{"formula": "InGa6Sb7", "sg": "R3m", "xc": "PBEsol", "volume [Å³ per atom]": 29.4}
{"formula": "LaZnSi2", "sg": "P21/m", "case": "+1.5% uniaxial strain along [100]", "xc": "PET-OMat-S (machine-learned potential)", "volume [Å³ per atom]": 20.2}